Formula & Space group & System & observed & Functional & Theoretical electronic band gap [eV] \\
\hline
PdSn & P6/mmm & - & PdSn (B31, Pnma): band gap 0 eV (a metal, no gap) & SCAN+rVV10 & 0.00 \\
C2MgN2Se2 & P2_1/c & under an applied pressure of 3 GPa & - & HSE06+D3 & 3.84 \\